First-principles data

m-zirconium(IV) oxide, Si_Zr–Hᵢ, charge 0, spin 1/2, about C1 symmetry, nucleus: Zr with 7 O at 2.04 to 2.27 Å, 3.37 Å from the atom with the most spin
functional: HSE
remark: this charge is never the stable one; the isotropic part lacks core polarization
axial ⁹¹Zr hyperfine coupling b (A∥ = a + 2b): -1.12 MHz

gas-phase dissociative electron attachment e⁻ + SeH(OSiMe3) → SeH⁻ + OSiMe3
functional: r2SCAN-D4//ωB97X-D3(BJ)
remark: not checked against measurements
thermochemical threshold energy at 0 K: 0.39 eV

alpha-quartz silicon(IV) oxide, S_O–V_Si, charge -1, spin 1/2, about C1 symmetry, nucleus: O with 1 S at 1.63 Å and 1 Si at 1.65 Å, 1.63 Å from the atom with the most spin
functional: r2SCAN on HSE06 geometries
remark: this charge is never the stable one; in a test radical the isotropic part was over 25% off the all-electron value
isotropic ¹⁷O hyperfine coupling a: -10.2 MHz
axial ¹⁷O hyperfine coupling b (A∥ = a + 2b): -13.9 MHz

GaSb:P (F-43m, N_P = 5.5×10²⁰ cm⁻³, 3.12% of Sb sites), regular array of uncharged dopant atoms, r2SCAN+rVV10-optimized cell of the undoped host, spin-orbit effects omitted
functional: LAK on r2SCAN geometries
remark: the same calculation in HSE06 missed its lab check; other states lie between the host-like edges
calculated change in the band gap on doping (between the host-like band edges): -0.051 eV

hexagonal wurtzite ZnO(0001) slab between the N-terminated (111) surfaces of two VN electrodes shorted together, 8 cation layers thick, VN (NaCl structure) strained to the film's in-plane lattice, single-domain state, abrupt interfaces, layer 1 on the negative bound-charge side
functional: r2SCAN+rVV10
remark: not checked against measurements; an electrode reconstructed
out-of-plane polar cation-anion offset in cation plane 1: 0.61 Å
out-of-plane polar cation-anion offset in cation plane 2: 0.60 Å
out-of-plane polar cation-anion offset in cation plane 3: 0.60 Å
out-of-plane polar cation-anion offset in cation plane 4: 0.60 Å
out-of-plane polar cation-anion offset in cation plane 5: 0.61 Å
out-of-plane polar cation-anion offset in cation plane 6: 0.60 Å

Cu2O (Pn-3m), Na on Cu's site next to Zn on Cu's site, in its lowest form at each charge
functional: DD-r2SCAN
remark: not checked against measurements
lowest principal value of the elastic dipole (positive if it expands the crystal) (charge -1, Fermi level at the valence band top): 2.4 eV
middle principal value of the elastic dipole (positive if it expands the crystal) (charge -1, Fermi level at the valence band top): 3.1 eV
highest principal value of the elastic dipole (positive if it expands the crystal) (charge -1, Fermi level at the valence band top): 4.0 eV

[Ge(C₃H₄O₃)(OH)₃]⁻ anion in water, trigonal bipyramidal, singlet, ligand bound by 1 alcohol O and 1 carboxyl O; ligand, in any protonation state: L-lactate
functional: ωB97M-V/SMD//B3LYP-D4 with no outer waters
intrinsic atomic orbital charge on Ge: 1.71 e
intrinsic atomic orbital charge on the L-lactate ligand: -1.19 e
mean intrinsic atomic orbital charge per hydroxide ligand: -0.51 e
intrinsic atomic orbital charge on the most positive H: 0.404 e

zincblende cadmium monosulfide (F4̄3m), Bi_Cd center, under the most favourable growth conditions for the dopant, Δμ_Bi = 0 eV and Δμ_Cd = -0.91 eV relative to the elemental phases
functional: r2SCAN with HSE06 band edges
remark: not checked against measurements
formation energy with Fermi level at valence band top (charge +2): -0.66 eV
formation energy with Fermi level at valence band top (charge +1): -0.70 eV
formation energy with Fermi level in mid gap: 0.36 eV

lone Si adatom on an octahedrally coordinated (1T) ZrS₂ monolayer
functional: GGA-PBEsol
remark: not checked against measurements
adsorption energy from the free atom (negative if bound): -3.697 eV

Ru₆₀W₁₅C₂₅ (amorphous), quenched from the melt
functional: r2SCAN on PBEsol geometries
remark: some light atoms bonded to each other; a learned potential made the glass
rough share of the projected density of states at the Fermi level (on Ru): 85 %
rough share of the projected density of states at the Fermi level (on W): 13 %
rough share of the projected density of states at the Fermi level (on C): 3 %

V_Al near the interfaces of Si₃N₄ on polar-terminated Al₀.₂₅Ga₀.₇₅N, 1.4 Å inside Al₀.₂₅Ga₀.₇₅N from its N-polar (0001̄) interface with Si₃N₄ (interface 2), bonded to 4 N
functional: HSE
remark: one site in one model
net spin moment (charge state +3): 0.00 μB
shortest distance across the vacancy, N-N (charge state +3): 1.27 Å

4H-carborundum (P6₃mc), C_Si–Ti_Si, 4H polytype, charge -1, C1 symmetry, local vibrational mode: the 2nd highest of 5, mostly of atoms other than the defect's C, in a phonon gap
functional: RPBE at r2SCAN's lattice
remark: its lab check passed, but had no case like this
harmonic wavenumber (96-site cell, one k-point): 716 cm-1

Si vacancy with added H near the interface of nitrided SiO2 on 4H-SiC(11-20), site 2.2 Å into 4H-SiC from slab interface 1
functional: HSE
remark: one site in one model; this method missed its lab check
isotropic C-13 hyperfine coupling of the atom with the most spin (charge state -2): 110.5 MHz

non-crystalline In-Zn oxide of metal composition In:Zn = 1:3, O atom (bonded to 1 In and 3 Zn; 3.67 Å from the defect) at interstitial H (charge -1; as H on metal; nearest metals In at 1.8 Å, Zn at 2.5 Å, Zn at 2.6 Å, Zn at 2.7 Å and Zn at 3.2 Å)
functional: LAK on r2SCAN geometries
remark: such values missed their lab check; a learned potential made the glass; usually not the lowest form at this charge; the sign means little, as η is near 1
quadrupole coupling C_Q of ¹⁷O: -1.39 MHz

amorphous Al₂O₃ capped with amorphous HfO₂, O atom (bonded to 3 Al at 1.79 to 1.89 Å; 7.6 Å from the defect's centre; 2.8 Å into the amorphous Al2O3 from the interface) at interstitial H (charge -1; 2.3 Å into the amorphous HfO2 from the interface) in a stack
functional: PBEsol ΔSCF on HSE06 geometries
remark: atoms' shifts narrowly missed their lab check; one small model of the interface
core-level O 1s binding-energy shift (relative to the same atom without the defect): -0.12 eV
initial-state part of the O 1s shift (relative to the same atom without the defect): -0.11 eV
final-state (screening) part of the O 1s shift (relative to the same atom without the defect): -0.01 eV

2H-WS2 (P63/mmc), N on S's site next to N on S's site, 2H polytype, at the measured lattice, charge 0, Cs symmetry, local vibrational mode: the 5th highest of 8, shared by the defect's N and N
functional: r²SCAN
share of the mode's kinetic energy (on the other of the defect's two N): 0.63
share of the mode's kinetic energy (on one of the defect's two N): 0.31
angle of the motion from the c axis (for the other of the defect's two N): 85 degrees

the gas-phase ligand exchange ZrHCl3 + AlH3 → ZrH2Cl2 + AlH2Cl
functional: collision-limit rate theory on ωB97M-V//ωB97X-D3(BJ)
remark: not checked against measurements; no saddle was found, and the real rate may be far lower; the pair may be trapped as a complex
log10 of an upper bound on the reaction probability per collision (100 °C, high-pressure limit): -5.5
log10 of an upper bound on the reaction probability per collision (200 °C, high-pressure limit): -4.1
log10 of an upper bound on the reaction probability per collision (300 °C, high-pressure limit): -3.2
log10 of an upper bound on the reaction probability per collision (400 °C, high-pressure limit): -2.5

HfSi2 (Cmcm), C49 structure, axes c < a < b, in shear on (010) along [100], other stresses relaxed
functional: r²SCAN
shortest Hf-Si distance (among the unstrained crystal's neighbours, at the highest stress): 2.65 Å
longest Hf-Si distance (among the unstrained crystal's neighbours, at the highest stress): 3.53 Å
shortest Si-Si distance (among the unstrained crystal's neighbours, at the highest stress): 2.44 Å
longest Si-Si distance (among the unstrained crystal's neighbours, at the highest stress): 2.57 Å

homogeneous gas reaction SnCl₂ + GeH₃ → SnCl + GeH₃Cl (abstraction route)
functional: transition-state theory with Eckart tunneling on r2SCAN-D4//ωB97X-D3(BJ)
remark: overstated, as the saddle lies below the reactants
log10 of the rate constant in cm³ molecule⁻¹ s⁻¹ (100 °C, high-pressure limit): -11.7
log10 of the rate constant in cm³ molecule⁻¹ s⁻¹ (200 °C, high-pressure limit): -12.1
log10 of the rate constant in cm³ molecule⁻¹ s⁻¹ (300 °C, high-pressure limit): -12.3
log10 of the rate constant in cm³ molecule⁻¹ s⁻¹ (400 °C, high-pressure limit): -12.5

bare amorphous Al2O3, one impact of a neutral 25 eV Ar atom, incident along the normal, aimed at a point 0.1 Å from the highest Al atom, on a line that passes 0.10 Å from Al 0.5 Å below the top and 1.69 Å from O at the top, slab at 0 K
functional: r2SCAN molecular dynamics
remark: not checked against measurements; one trajectory, not a mean; a learned potential made the glass
number of the slab's bonds left broken (between the atoms that remain, after relaxing): 1
number of new bonds in the slab (between the atoms that remain, after relaxing): 3

P42/nmc tetragonal Hf₀.₅Zr₀.₅O₂ containing 6.25% gallium and 6.25% phosphorus on the metal sites, zero pressure, one Hf₁₄Zr₁₄Ga₂P₂O₆₄ SQS
functional: HSE
remark: not checked against measurements; the tetragonal cell is distorted, and is tetragonal only on average
calculated band gap (counting any defect levels): 5.83 eV

Ga vacancy (V_Ga) near the heterojunction of pseudomorphic Al₀.₂₅Ga₀.₇₅N with GaN(0001), 1.6 Å into Al₀.₂₅Ga₀.₇₅N off interface 1, where GaN presents its Ga face (0001) to Al₀.₂₅Ga₀.₇₅N, 4×N coordination
functional: HSE
remark: one site in one model; the defect moves or rebonds away from this site; this method missed its lab check
isotropic N-14 hyperfine coupling of the atom with the most spin (charge state +4): 30.4 MHz

3C-gallium monophosphide, V_P–Hᵢ, charge -1, Cs symmetry, local vibrational mode: the highest of 3, mainly a stretch of Ga-H
functional: r²SCAN
share of the mode's kinetic energy (on the defect's H): 0.98
angle of the motion from a ⟨111⟩ direction (for the defect's H): 7 degrees

the gas-phase dissociation MoO2Cl2(thf)⁻ (in loosely held pieces) → MoO2Cl(thf) + Cl⁻, thf: tetrahydrofuran
functional: ωB97M-V//ωB97X-D3(BJ)
remark: not checked against measurements
dissociation energy at 0 K: 2.21 eV

BiSbTe₃ (P2/m), Rh_Sb center, chemically ordered alloy
functional: HSE
distance from the Rh atom to its nearest neighbour, Te (charge 0): 2.69 Å
displacement of the Rh atom from the lattice site (charge 0): 0.28 Å

an intermediate of the gas-phase ligand exchange Rh(acac)(cod) + BCl3 → Rh(cod)Cl + BCl2OC(CH3)(CHC(CH3)(O)), singlet, with both the old and the new bonds; acac: acetylacetonate, cod: 1,5-cyclooctadiene
functional: ωB97X-D3(BJ)
entropy at 298 K and 1 bar relative to the separated reactants: -175.4 J/(mol K)
total Hirshfeld charge on the first reactant's atoms: 0.34 e

gas-phase oxidative addition Ir(EtCp)(CO) + SiH2Cl2 → IrH(SiHCl2)(EtCp)(CO)
functional: PW6B95-D3(BJ)//ωB97X-D3(BJ)
remark: the same calculation in ωB97M-V missed its lab check on activation energies; part of the path wasn't followed, so the barrier may be higher; a lower saddle may exist; strong spin-orbit coupling is left out
transition-state enthalpy at 298 K (relative to the separated reactants, triplet path): -11.8 kJ/mol

non-crystalline In-Zn oxide of metal composition In:Zn = 1:5, O atom (bonded to 1 In and 3 Zn at 1.98 to 2.17 Å), defect-free, melt-quenched sample 3
functional: r²SCAN
remark: such values missed their lab check; a learned potential made the glass
quadrupole coupling C_Q of ¹⁷O: 1.33 MHz
field-gradient asymmetry η: 0.59

bare Cu(111) slab, surface Cu atom (bonded to 9 Cu, and to 2 C of the adsorbate; 0.2 Å above the adsorbate-free surface's top heavy atom) beside the adsorbed product of the step Et* → CH2=CH2* + H* (earlier: Et is adsorbed alone), surface concentration Γ = 1.14 nm⁻²
functional: RPBE ΔSCF on r2SCAN+rVV10 geometries
remark: the product may have lower forms
core-level Cu 2p3/2 binding energy (from the Fermi level, calibrated to one measured line): 932.99 eV
core-level Cu 2p3/2 binding-energy shift (relative to the substrate's own line): 0.18 eV

zincblende zinc monoselenide (F4̄3m), Se_Zn center, μ_tot(q = +2) = 0 μB, μ_tot(q = +1) = 1 μB
functional: HSE
remark: the carrier changes its orbital on the way; from an extrapolated curve; such barriers missed their lab check, and real ones can be far lower
classical capture barrier from the configuration-coordinate curves (electron capture at charge +2): 0.40 eV

AlAs (F-43m), in hydrostatic tension
functional: r²SCAN
strain energy (at 12% mean linear strain): 482.0 meV/atom
strain energy (at 14% mean linear strain): 616.9 meV/atom
strain energy (at 16% mean linear strain): 758.1 meV/atom
strain energy (at 18% mean linear strain): 903.5 meV/atom
strain energy (at 20% mean linear strain): 1051.1 meV/atom

atomic sulfur incorporated interstitially just below the (110)-oriented W surface, S coverage of 1.8 atoms/nm², most favorable site 2.15 to 4.3 Å beneath the surface
functional: rev-vdW-DF2
remark: metastable, as a structure with a displaced host atom lies over 1 eV lower
height of S above the clean surface's top atoms: -4.26 Å
distance from S to the nearest W: 2.11 Å
Bader charge of S: -1.19 e